DFT results

1. hexagonal Li3P (space group P63/mmc), (10-10) surface, 14.6 Å film: r²SCAN CBM depth below vacuum 3.33 eV
2. alpha-cristobalite GeO2 (space group P41212), (100) surface, 7.5 Å film: PBE0@PBE CBM depth below vacuum 3.96 eV
3. 2H-aluminum monophosphide, (11-20)-oriented surface, 9.7 Å thick: LDA CBM depth below vacuum 4.17 eV
4. barium tellurite (space group P2₁/m), (0 0 1)-oriented surface, 13.5 Å thick: r²SCAN CBM depth below vacuum 2.30 eV
5. lanthanum lutetium oxide (space group P3m1), (11-20)-oriented surface, 3.8 Å thick: PBE0@PBE CBM depth below vacuum 1.03 eV
6. MgInAlO₄ (space group R3m), (11-20)-oriented surface, 6.6 Å thick: PBEsol CBM depth below vacuum 4.00 eV
7. Cd₂AsPSe₆ (space group R3), isolated sheet, 4L: LDA (remark: doubtful) CBM depth below vacuum 5.38 eV
8. ZnSnI₆, isolated sheet: rSCAN CBM depth below vacuum 5.27 eV
9. SiSn (space group F-43m), (110) surface, 8.5 Å film, hydrogen-capped: LAK CBM depth below vacuum 3.06 eV
10. t-hafnium dioxide, (1 0 0)-oriented surface, 7.1 Å thick: PBE CBM depth below vacuum 2.02 eV; vs lab value: HfO2 (phase not stated): electron affinity = 2.5 eV
11. rhombohedral molybdenum(IV) sulfide, isolated sheet, 2L: HSE06 (remark: doubtful: the step to a band edge, which was taken from another method's bands, may not hold here) CBM depth below vacuum 3.96 eV; vs lab value: MoS2 (P63/mmc): electron affinity = 4 eV
12. SnGeSb₂Te₅ (space group Cm), (0 1 0)-oriented surface, 12.4 Å thick: MS2 CBM depth below vacuum 4.02 eV
13. InAlNSb (space group P3m1), (11-20)-oriented surface, 3.9 Å thick: PBEsol CBM depth below vacuum 3.64 eV
14. Si2N2O (space group Cmc21), (110) surface, 9.3 Å film: LDA CBM depth below vacuum 3.34 eV
15. La3YO6 (space group P3m1), (11-20) surface, 3.8 Å film: r2SCANh CBM depth below vacuum 0.90 eV
16. aluminium nitride (space group F-43m), (1 1 0)-oriented surface, 7.8 Å thick: RPBE CBM depth below vacuum 3.11 eV; vs lab value: AlN (phase not stated): electron affinity = 1.9 eV (clean surface, approximate)